Calculations on the reaction MoF6 → MoF5* + F* at a full inhibitor layer of (dimethylamino)trimethylsilane (bound by SiMe3(NMe2) + H* → SiC3H9* + C2H7N; 2.8 per nm²) on amorphous SiO2 with 4.1 OH/nm² (surface cell area 1.45 nm²) with optB88-vdW//r²SCAN+rVV10 (remark: not checked against measurements; one patch of a glass that a learned potential made; the slab has a lower form) yield a reaction energy (from the separated reactants to the adsorbed products) of 0.24 eV. With RPBE//rev-vdW-DF2, we obtain for the reaction Mo((CH3)3CN)(N(CH3)2)2* → Mo((CH3)3CN)(N(CH3)2)* + N(CH3)2* on Mo(111) (remark: this method puts whole depositions too far uphill) a reaction energy (each species adsorbed separately) of -0.37 eV. With optB88-vdW//r²SCAN+rVV10, we obtain for the reaction CHO2* + H2O → HCOOH + OH* at a full inhibitor layer of HCOOH (bound by HCOOH → CHO2* + ½ H2; 7.6 per nm²) on bare Ru(0001) (1.57 nm² cell) (remark: r2SCAN+rVV10 missed its lab check on layers' densities and losses; other bonds change too) a reaction energy (from the separated reactants to the adsorbed products) of -0.15 eV, a reaction energy (from the separated reactants to the separated products) of 0.75 eV and a desorption energy of the gaseous product of 0.90 eV. With RPBE//rev-vdW-DF2, we obtain for the reaction CH3C(O)2CHC(CH3)O* → acac* + O* on Ir(211) (acac: acetylacetonate) (remark: not checked against measurements) a reaction energy (each species adsorbed separately) of -1.40 eV. With rev-vdW-DF2, we obtain for the elementary step SiH2(CH3)2* + * → SiH(CH3)2* + H* on Cu(111) (remark: not checked against measurements) a reaction energy (each species adsorbed separately) of -0.34 eV. With HSE06-D3(BJ)//r²SCAN+rVV10, we obtain for the etch step *Ga + *OH + HBr(g) → *Ga-Br + H2O(g) (HBr turning OH into H2O) on GaAs(110), with one OH on each top Ga and one H on each top As (1.35 nm² supercell) (remark: not checked against measurements; the surface is metastable, as it has a lower form) a reaction energy (from the separated reactants to the separated products) of -1.13 eV, a reaction energy (from the separated reactants to the adsorbed products, before desorption) of -1.63 eV and a desorption energy of the gaseous product of 0.50 eV. With rev-vdW-DF2, we obtain for the reaction Ti(NH2)I3* + H* → Ti(NH2)I2* + HI* on N/Ti-terminated TiN(100) (remark: this method puts whole depositions too far uphill) a reaction energy (each species adsorbed separately) of 1.91 eV. Calculations on the reaction N-H* + SiCl4 → N-SiCl3* + HCl on NH2/OH/NH-terminated amorphous Si2N2O (1.7, 3.4 and 3.4 groups/nm², respectively) (surface cell area 1.18 nm²) with r²SCAN+rVV10 (remark: not checked against measurements; its edge-sharing tetrahedra may be unusually reactive; one patch of a glass that a learned potential made; the slab has a lower form) yield a reaction energy (from the separated reactants to the separated products) of -0.10 eV.